| crystal | method | isotropic shear modulus [GPa] | isotropic Young's modulus [GPa] | isotropic Poisson's ratio | elastic constant C11 [GPa] | elastic constant C12 [GPa] | elastic constant C13 [GPa] |
|---|---|---|---|---|---|---|---|
| tetragonal zircon BiVO4 | MS2 | 38.8 | 105 | 0.356 | 199 | 45.7 | 90.5 |